formula & symmetry & method & remark & total magnetic moment per atom [Bohr magnetons per atom] \\
\hline
pyrochlore yttrium iridate & - & DFT (PBEsol) & - & 0.00 \\
LiZnPS4 (lithium zinc thiophosphate) & I-4 & r²SCAN+rVV10 & - & 0.00 \\
BiCd2AlO6 & R3 & r²SCAN+rVV10 & - & 0.00 \\
BeCdGe2Sb4 & I-4 & r2SCAN meta-GGA & - & 0.00 \\
La2MnTiO6 & P21/c & r²SCAN+U & - & 0.00 \\
Y2Pd4Ga3 & Cmce & r2SCAN meta-GGA & - & 0.00 \\
Cs3FeO3 & P21/c & HSE06 hybrid DFT & - & 0.00 \\
LiBa2Zn & R3m & rev-vdW-DF2 & - & 0.00 \\
GaF3 (gallium fluoride) & C2/m & r2SCAN meta-GGA & - & 0.00 \\
ScInIrO6 & P321 & r2SCAN meta-GGA & - & 0.00 \\
LaBiO3 & R3c & r²SCAN+rVV10 & - & 0.00 \\
LiPrTiO4 & P4/nmm & r2SCAN meta-GGA & 4f moments left out & 0.00 \\
CuSbTe & C2/m & r²SCAN+rVV10 & - & 0.00 \\
Li4Fe5Ti2O12 & P2_1 & r²SCAN+U & - & 0.00 \\
MgSnBi2 & I-42d & r²SCAN+rVV10 & - & 0.00 \\
V6PtGe & Pm-3 & OFR2 & - & 0.00 \\
ScAl2Ge & I4/mmm & r2SCAN meta-GGA & - & 0.00 \\
YRuSi & P4/nmm & r2SCAN meta-GGA & - & 0.00 \\
Ba7W16AsO48 & P1 & r²SCAN+U & the magnetic order is undecided & 0.24 \\
HfTi2Al5 & I4/mmm & r2SCAN meta-GGA & - & 0.00 \\
VB2O4 & C2/c & HSE06 hybrid DFT & - & 0.00 \\
BaGa2GeSe6 (BGGSe) & P1 & r2SCAN meta-GGA & - & 0.00 \\
ordered GeTe0.75Se0.25 & R3m & r²SCAN+rVV10 & - & 0.00 \\
LuOsB2 & Pnma & r2SCAN meta-GGA & - & 0.00 \\
Sr3CdS4 & P-43m & r2SCAN meta-GGA & - & 0.00 \\
Cu16MgZn7Si8S32 & Cm & r²SCANh & - & 0.00 \\
RbMnGaF6 & P312 & r2SCAN meta-GGA & the magnetic order is undecided & 0.56 \\
GaAs (gallium arsenide) & - & optB86b-vdW & - & 0.00 \\
Mo15Se19 & R-3c & r2SCAN meta-GGA & - & 0.00 \\
Bi3AlO6 & Cmc2_1 & HSE06 hybrid DFT & - & 0.00 \\
Rh3Sn7 & Im-3m & r2SCAN meta-GGA & - & 0.00 \\
Zr3AsTe3 & Cm & r²SCAN+rVV10 & - & 0.00 \\